| Crystal | System | Functional | Pb off-site displacement Δr [angstrom] |
|---|---|---|---|
| wurtzite GaN | Pb replacing Ga, net charge +1 e | r2SCAN | 0.01 |